Computed values

| crystal | symmetry | method | result | measured |
|---|---|---|---|---|
| LuOs2Si2 | I4/mmm | DFT (r2SCAN) | solar-weighted absorptance of a planar surface 47 %; Q_LSP (−ε′/ε″) at 633 nm 0.08; reflectance (633 nm) 41 %; luminous transmittance in daylight (10 nm film) 47 %; 633 nm reflectivity contrast between light polarizations 21 points; ratio of the second-largest to the largest principal plasma energy 0.86 | - |
| monoclinic KSbP2S6 | P21 | r²SCAN+rVV10 | crystallographic density Dx 2.88 g/cc; cohesive energy 3.51 eV per atom | - |
| hexagonal Mg2NiZn3 | P63/mmc | DFT (r2SCAN) | net magnetic moment μ 0.00 Bohr magnetons per atom | - |
| monoclinic yttrium tungstate (Y2W3O12) | C2/c | r²SCAN+rVV10 | crystallographic density Dx 6.80 g/cc; ΔE vs. competing phases -12 meV atom⁻¹; cohesive energy 6.90 eV per atom | Y2W3O12 (Pbcn): density = 4.4 g/cm³ |
| trigonal PbZrCl2 | P-3m1 | r²SCAN+rVV10 | cell volume per atom 25.1 A^3/atom | - |
| Sr2AuBi | I4/mmm | r²SCAN+rVV10 | net magnetic moment μ 0.00 Bohr magnetons per atom | - |
| rhombohedral PtTe | R-3m | DFT (r2SCAN) | charge-current spin polarization Pj (majority spin positive) 0.0 %; smallest principal value of the plasma frequency tensor 5.18 eV; plasma frequency maximized over polarization directions 6.83 eV; ρλ product 11.1 10⁻¹⁶ Ω m²; ρλ figure of merit along the optimum axis 9.7 10⁻¹⁶ Ω m²; ρ0λ along the worst transport axis 15.7 10⁻¹⁶ Ω m² | - |
| orthorhombic RhPS | Pca21 | a calculation of effective masses (r²SCAN on HSE06's structure, without spin-orbit coupling) | ⟨mh*⟩ (r²SCAN) 0.62 m_e; electron DOS mass 1.83 m_e; lightest principal electron mass 0.51 m_e; effective electron mass mn* in the direction of largest mass 1.25 m_e; splitting between the lowest and next conduction bands at the conduction band minimum 0.40 eV; DOS effective mass md* for holes 2.56 m_e | - |
| orthorhombic PaVB2 | Pnma | r²SCAN, from the Fermi surface | average plasma frequency 1.79 eV | - |
| Li2CdSiO4 | Pmn21 | DFT (r2SCAN) | maximum thickness-mode coupling k_t² for longitudinal bulk acoustic waves 7.8 %; d33,max 9.4 pC/N; largest e33 over all crystal orientations 0.94 C/m²; highest e31,f of a substrate-clamped film 1.07 C/m²; maximum longitudinal piezoelectric voltage coefficient 117.7 mV m/N; largest ratio of the squared effective piezoelectric coefficient e31,f to the absolute permittivity 15.8 GPa | - |
| rhombohedral Cu3NiS8 | R-3 | DFT (r2SCAN) | cell volume per atom 15.9 A^3/atom | - |
| BaBiPo2Te | P4/nmm | r²SCAN+rVV10 | net magnetic moment μ 0.00 Bohr magnetons per atom | - |
| blue gold (AuIn2) | - | r²SCAN, for the best-conducting or the mean polarisation | lowest plasmon energy for the most conductive or the average polarisation 10.09 eV | - |
| orthorhombic ReAl6 | Cmcm | r²SCAN+rVV10 | crystallographic density Dx 5.18 g/cc; ΔE vs. competing phases 19 meV atom⁻¹; cohesive energy 4.55 eV per atom; density of states at the Fermi level 0.20 per eV per atom | density = 5.1 g/cm³ (X-ray) |
| rhombohedral AcHO | R-3m | r²SCAN+D4 | crystallographic density Dx 7.76 g/cc; ΔE vs. competing phases -39 meV atom⁻¹ | - |
| rhombohedral CaB2S4 | R-3 | hybrid DFT (HSE06) | calculated bandgap 3.88 eV | - |